- BaRuO3 on BO2-ended BaZrO3 at −2% strain, with Sr in its skin: LDA dead-layer equivalent oxide thickness 0.0957 Å of SiO₂, energy barrier for electrons 1.69 eV
- Ir on BO2-terminated BaZrO3 under −1% strain with Ca and Ge in the oxide surface region and Ru as the first metal layer: PBE dead-layer equivalent oxide thickness -0.0118 Å of SiO₂, W_sep 3.11 J/m2